Simulation summary

GaAl5P3As3 (Pm), neutral P interstitial, 24-atom cell
functional: DFT (r2SCAN)
largest shift of a host atom: 1.082 Å